- CaAu2Ga (Cmcm): r2SCAN D_calc 10.46 g/cm3, E_coh 3.60 eV atom⁻¹, total DOS at the Fermi energy 0.37 per eV per atom
- HfRh2Ta (I4/mmm): PBE D_calc 14.07 g/cm3, energy relative to competing phases 130 meV per atom, E_coh 7.07 eV atom⁻¹, total DOS at the Fermi energy 1.07 per eV per atom
- CoMg2O6W (R3): r2SCAN+U D_calc 6.08 g/cm3, energy relative to competing phases 34 meV per atom
- Cr2P3V (P63/mmc): r2SCAN D_calc 4.81 g/cm3, energy relative to competing phases 2 meV per atom, E_coh 4.32 eV atom⁻¹, total DOS at the Fermi energy 0.20 per eV per atom
- K2MnV2O7 (P-421m): r2SCAN+U D_calc 2.82 g/cm3, energy relative to competing phases -13 meV per atom
- CsF6Ta (R-3): r2SCAN D_calc 4.89 g/cm3, energy relative to competing phases -64 meV per atom, E_coh 5.28 eV atom⁻¹
- CaMnSb2 (Pnma): r2SCAN D_calc 5.36 g/cm3, energy relative to competing phases -19 meV per atom, E_coh 3.30 eV atom⁻¹, total DOS at the Fermi energy 0.02 per eV per atom [measured: density 5.43 g/cm³ (SrZnSb2 type, single crystal, X-ray density, X-ray diffraction)]
- ZnPt(CN)2 (Cmcm): PBEsol D_calc 5.46 g/cm3, total DOS at the Fermi energy 0.06 per eV per atom
- Lu2S4Th (P2/m): r2SCAN D_calc 7.10 g/cm3, E_coh 5.99 eV atom⁻¹, total DOS at the Fermi energy 0.357 per eV per atom
- Al5Be4In3S16 (P-4): r2SCAN D_calc 2.97 g/cm3, energy relative to competing phases 13 meV per atom, E_coh 4.24 eV atom⁻¹
- CoFeP2 (P21/c): r2SCAN D_calc 6.57 g/cm3, energy relative to competing phases 9 meV per atom, E_coh 4.51 eV atom⁻¹, total DOS at the Fermi energy 0.24 per eV per atom
- parascandolaite (F3KMg): r2SCAN D_calc 3.17 g/cm3, energy relative to competing phases -24 meV per atom, E_coh 4.62 eV atom⁻¹ [measured: density 3.2 g/cm³]
- Ag2PS3 (P-1): r2SCAN+D4 D_calc 4.38 g/cm3
- Bi4Co3MnO12 (P4mm): r2SCAN D_calc 8.13 g/cm3, energy relative to competing phases 80 meV per atom, E_coh 4.37 eV atom⁻¹, total DOS at the Fermi energy 0.12 per eV per atom
- HgIn (R-3m): r2SCAN D_calc 10.16 g/cm3, energy relative to competing phases -6 meV per atom, E_coh 1.45 eV atom⁻¹, total DOS at the Fermi energy 0.43 per eV per atom
- InTe2Tl (I-4m2): r2SCAN D_calc 6.68 g/cm3, energy relative to competing phases 61 meV per atom, E_coh 2.69 eV atom⁻¹
- L12 Co3Ti (Pm-3m), no spin: r2SCAN D_calc 8.41 g/cm3, E_coh 4.77 eV atom⁻¹, total DOS at the Fermi energy 0.981 per eV per atom
- CoFeN2 (I-42d): r2SCAN D_calc 5.77 g/cm3, energy relative to competing phases 136 meV per atom, E_coh 4.72 eV atom⁻¹, total DOS at the Fermi energy 0.29 per eV per atom
- beta-C2O4Rb2: PBEsol D_calc 3.38 g/cm3
- NaP2RbZn2 (P-3m1): LAK D_calc 3.57 g/cm3, energy relative to competing phases -1 meV per atom
- Co3Fe5 (Cmmm): r2SCAN D_calc 8.29 g/cm3, energy relative to competing phases 0 meV per atom, E_coh 4.87 eV atom⁻¹, total DOS at the Fermi energy 0.27 per eV per atom
- La2Mg9Sb8 (C2): r2SCAN+rVV10 D_calc 4.34 g/cm3, energy relative to competing phases 14 meV per atom, E_coh 3.18 eV atom⁻¹
- AsGe3RbS5 (C2): r2SCAN+rVV10 D_calc 3.58 g/cm3, energy relative to competing phases 33 meV per atom, E_coh 3.69 eV atom⁻¹
- Fe2MgNiTe4 (I-42m): r2SCAN D_calc 5.29 g/cm3, E_coh 3.30 eV atom⁻¹, total DOS at the Fermi energy 0.15 per eV per atom
- FHfO (I41md): r2SCAN D_calc 8.90 g/cm3, energy relative to competing phases 570 meV per atom, E_coh 6.40 eV atom⁻¹, total DOS at the Fermi energy 0.31 per eV per atom
- Cs2Na2TeSe (P4mm): r2SCAN D_calc 3.86 g/cm3, energy relative to competing phases 10 meV per atom, E_coh 2.66 eV atom⁻¹
- HgK2Se2 (I4/mmm): r2SCAN+rVV10 D_calc 3.95 g/cm3, energy relative to competing phases 19 meV per atom, E_coh 2.57 eV atom⁻¹
- Mn3S4 (Cmmm): r2SCAN D_calc 3.85 g/cm3, energy relative to competing phases 34 meV per atom, E_coh 4.01 eV atom⁻¹, total DOS at the Fermi energy 0.39 per eV per atom
- AgCrTe2 (R3m): r2SCAN+rVV10 D_calc 6.67 g/cm3, energy relative to competing phases 39 meV per atom, E_coh 3.26 eV atom⁻¹
- antifluorite K2Se: r2SCAN+rVV10 D_calc 2.35 g/cm3, energy relative to competing phases -174 meV per atom, E_coh 2.81 eV atom⁻¹ [measured: density 2.29 g/cm³, cohesive energy 2.7 eV per atom (heats of formation)]
- Cs2TlBiCl6 (Fm-3m): r2SCAN+rVV10 D_calc 4.09 g/cm3, energy relative to competing phases 34 meV per atom, E_coh 3.14 eV atom⁻¹
- Er2Sb2Sn (P4/nmm): r2SCAN D_calc 8.34 g/cm3, energy relative to competing phases 127 meV per atom, total DOS at the Fermi energy 0.31 per eV per atom